{"formula": "PdPtS2", "case": "(100) film, about 9 Å thick ({101} on the underlying tetragonal axes)", "xc": "r²SCAN", "ionization potential [eV]": 5.61}
{"formula": "WMoO6", "sg": "Pmn2_1, no. 31", "case": "atomically thin sheet, 2L", "xc": "HSE06@PBE", "ionization potential [eV]": 9.29}
{"formula": "ScAlN2(11-20) surface", "sg": "R3m, no. 160", "case": "6.6 Å thick", "xc": "HSE06", "ionization potential [eV]": 4.93}
{"formula": "VF4", "case": "atomically thin sheet", "xc": "r²SCAN", "ionization potential [eV]": 8.06}
{"formula": "MgZn2Te3(11-20) surface", "sg": "P3m1, no. 156", "case": "6.5 Å thick", "xc": "r²SCAN", "ionization potential [eV]": 5.62}
{"formula": "W2S3Te", "sg": "Pmn2_1, no. 31", "case": "atomically thin sheet, 2L", "xc": "LDA", "remark": "doubtful", "ionization potential [eV]": 5.99}
{"formula": "InAlSb2(11-20) surface", "sg": "R3m, no. 160", "case": "4.4 Å thick", "xc": "LDA", "ionization potential [eV]": 5.16}
{"formula": "K5Cl3Br2(100) surface", "sg": "Immm, no. 71", "case": "9.0 Å thick", "xc": "PBE", "ionization potential [eV]": 5.47}